Computed values

Crystal & System & Theory & Remark & Highest harmonic wavenumber of the defect's atoms, with the host held [cm-1] & Bader charge of that F [e] \\
\hline
F on O's site in amorphous In-Ga oxide (In:Ga = 3:1) & charge +1, as a fluoride ion, with F bonded to Ga at 1.85 Å, In at 2.36 Å, In at 2.63 Å & r²SCAN & a learned potential made the glass & 471 & -0.80 \\